formula, space group, method, electronic DOS in a window of about ±0.2 eV centered on the Fermi energy [states/eV per atom], average Fermi velocity [10⁵ m/s], isotropic shear modulus μ (Hill approximation) [GPa], VRH Young's modulus [GPa], energy per atom referenced to the I41/amd structure [meV per atom], ν_H
rhombohedral Au-Ag compound AuAg, "R-3m, rhombohedral", DFT (r2SCAN), 0.266, 13.98, 26.66, 74.84, 16.16, 0.404